Within GGA-PBEsol, PbGe7SeTe7 [Cm] (uniaxial [100] strain of -1.5%) is found to have an E(ε) − E(0) of 0.726 meV/atom and a uniaxial tensile stress (negative in compression) of -0.543 GPa. Within GGA-PBEsol, hexagonal La2O3 [P-3m1] (+3.6% shear strain between [11-20] and [1-100]) is found to have an E(ε) − E(0) of 2.777 meV/atom and a shear stress of 1.550 GPa. Within MACE-MPA-0 (machine-learned potential), HfCdCu2Se4 [I-42m] (uniaxial [001] strain of -0.5%) is found to have an E(ε) − E(0) of 0.060 meV/atom and a uniaxial tensile stress (negative in compression) of -0.148 GPa. Within MACE-MPA-0 (machine-learned potential), Mg3CdZn3O7 [R3m] (-1.2% biaxial strain in the (0001) plane) is found to have an E(ε) − E(0) of 2.474 meV/atom and a direction-averaged in-plane stress σ_ip (positive for tension) of -2.600 GPa. Ni2PtCo3W2 [Pmm2] (uniaxial [001] strain of -1.5%) was studied in PET-OMat-S (machine-learned potential), where its E(ε) − E(0) equals 2.173 meV/atom and its uniaxial tensile stress (negative in compression) equals -3.871 GPa. Within MACE-MPA-0 (machine-learned potential), Ru2NiAl3 [P4/mmm] (+1.6% uniaxial strain along [001], other dimensions held) is found to have an E(ε) − E(0) of 3.288 meV/atom and a uniaxial tensile stress (negative in compression) of 4.848 GPa. MgSnPbTe3 [Imm2] (+2% (100) biaxial strain) was studied in MACE-MPA-0 (machine-learned potential), where its E(ε) − E(0) equals 5.432 meV/atom and its direction-averaged in-plane stress σ_ip (positive for tension) equals 1.324 GPa. Al3B4N7 [R3m] (uniaxial [11-20] strain of -1%) was studied in PET-MAD-S 1.6 (machine-learned potential), where its E(ε) − E(0) equals 1.043 meV/atom and its uniaxial tensile stress (negative in compression) equals -4.323 GPa. Ag6GeSO8 [I4_1/amd] (-1% (001) biaxial strain) was studied in SevenNet-l3i5 (machine-learned potential), where its E(ε) − E(0) equals 0.550 meV/atom and its direction-averaged in-plane stress σ_ip (positive for tension) equals -0.609 GPa. ZrO2 [P42/nmc] (+2.25% shear strain between [001] and [110]) was studied in rigid-ion Morse (force field) (remark: doubtful), where its E(ε) − E(0) equals 1.934 meV/atom and its shear stress equals 2.502 GPa. Within MACE-MPA-0 (machine-learned potential), Sn6Ni3CoY [Cm] (-2% (001) biaxial strain) is found to have an E(ε) − E(0) of 6.349 meV/atom and a direction-averaged in-plane stress σ_ip (positive for tension) of -2.630 GPa. RhSrBaH5 [Imm2] (uniaxial [100] strain of +2.4%) was studied in SevenNet-l3i5 (machine-learned potential), where its E(ε) − E(0) equals 1.115 meV/atom and its uniaxial tensile stress (negative in compression) equals 0.961 GPa. Within PET-OMAD-S (machine-learned potential), WHfO5 [C2/m] (uniaxial [001] strain of +0.5%) is found to have an E(ε) − E(0) of 0.123 meV/atom and a uniaxial tensile stress (negative in compression) of 0.575 GPa. Within non-SCC DFTB+LJ (tight binding), Chevrel-phase Mo3S4 (uniaxial [1-100] strain of -2.25%, laterally clamped) (remark: doubtful: it relaxed to a cell whose proportions differ from the given one's by over 8%) is found to have an E(ε) − E(0) of 6.615 meV/atom and a uniaxial tensile stress (negative in compression) of -4.280 GPa. Within GGA-PBEsol, tetragonal LaVO4 [I41/amd] (+1.5% biaxial strain in the (001) plane) is found to have an E(ε) − E(0) of 3.493 meV/atom and a direction-averaged in-plane stress σ_ip (positive for tension) of 2.671 GPa. Zn3Be3S4Te2 [P3m1] (-0.75% (0001) biaxial strain) was studied in PET-OMat-S (machine-learned potential), where its E(ε) − E(0) equals 1.030 meV/atom and its direction-averaged in-plane stress σ_ip (positive for tension) equals -1.109 GPa. Within PET-MAD-S 1.6 (machine-learned potential), Bi2Se3 (bismuth triselenide) [P31c] (+1% (10-10) biaxial strain) is found to have an E(ε) − E(0) of 0.821 meV/atom and a direction-averaged in-plane stress σ_ip (positive for tension) of 0.393 GPa. Within GFN1-xTB (tight binding), Ga5AlP2As4 [Pmm2] (+3.6% shear strain between [010] and [001]) is found to have an E(ε) − E(0) of 3.478 meV/atom and a shear stress of 1.421 GPa. AgPt6Zr [P4/mmm] (-1.2% (001) biaxial strain) was studied in EAM (force field), where its E(ε) − E(0) equals 1.576 meV/atom and its direction-averaged in-plane stress σ_ip (positive for tension) equals -1.361 GPa. Sn4AuPt2 [R-3m] (+3% (0001) biaxial strain) was studied in PET-OMat-S (machine-learned potential), where its E(ε) − E(0) equals 16.10 meV/atom and its direction-averaged in-plane stress σ_ip (positive for tension) equals 3.590 GPa. Within MACE-MPA-0 (machine-learned potential), infinite-layer CuCaO2 (sheared by +1.8% between the [001] and [100] axes) is found to have an E(ε) − E(0) of 0.498 meV/atom and a shear stress of 0.732 GPa. Within rigid-ion Morse (force field), Zr2SrBaO6 [Amm2] (+2% (100) biaxial strain) (remark: doubtful) is found to have an E(ε) − E(0) of 14.57 meV/atom and a direction-averaged in-plane stress σ_ip (positive for tension) of 7.578 GPa. Within r²SCAN, Ir2SrB2 [Fddd] (+4.5% (001) biaxial strain, out-of-plane dimension fixed) (remark: doubtful) is found to have an E(ε) − E(0) of 69.42 meV/atom. HgCl2 [Pnma] (+3% biaxial strain in the (100) plane) was studied in PET-OMat-S+D3(BJ) (machine-learned potential), where its E(ε) − E(0) equals 3.287 meV/atom and its direction-averaged in-plane stress σ_ip (positive for tension) equals 0.566 GPa. Co3Fe2Mn5 [P4/mmm] (+1% (100) biaxial strain) was studied in MEAM (force field), where its E(ε) − E(0) equals 0.670 meV/atom and its direction-averaged in-plane stress σ_ip (positive for tension) equals 0.972 GPa. Within SevenNet-0 (machine-learned potential), WMn2Ge [P4/mmm] (+2.25% biaxial strain in the (001) plane, other dimensions held) (remark: doubtful: it relaxed to a cell whose proportions differ from the given one's by over 8%) is found to have an E(ε) − E(0) of 6.399 meV/atom and a direction-averaged in-plane stress σ_ip (positive for tension) of 3.236 GPa. SrSb4O6Br2 [I4/mmm] (+1.5% (001) biaxial strain, out-of-plane dimension fixed) was studied in r2SCAN+D3(BJ), where its E(ε) − E(0) equals 5.496 meV/atom and its direction-averaged in-plane stress σ_ip (positive for tension) equals 3.193 GPa. ordered In0.6Al0.4P [R3m] (-3% (11-20) biaxial strain) was studied in PET-OMat-S (machine-learned potential), where its E(ε) − E(0) equals 18.45 meV/atom and its direction-averaged in-plane stress σ_ip (positive for tension) equals -4.165 GPa. Within r²SCAN, BiLuO4 [P2_1/c] (uniaxial [001] strain of +0.5%) is found to have an E(ε) − E(0) of 0.196 meV/atom and a uniaxial tensile stress (negative in compression) of 0.966 GPa. Sc2GeO5 [C2/c] (uniaxial [010] strain of +2%) was studied in GGA-PBEsol, where its E(ε) − E(0) equals 2.751 meV/atom and its uniaxial tensile stress (negative in compression) equals 3.518 GPa. Within GFN1-xTB (tight binding), PbGe2Si5 [Pmm2] (uniaxial [001] strain of +1.2%) is found to have an E(ε) − E(0) of 0.732 meV/atom and a uniaxial tensile stress (negative in compression) of 0.787 GPa. HfPbSiO5 [C2/c] (-0.75% (100) biaxial strain) was studied in MACE-MPA-0 (machine-learned potential), where its E(ε) − E(0) equals 1.487 meV/atom and its direction-averaged in-plane stress σ_ip (positive for tension) equals -2.299 GPa.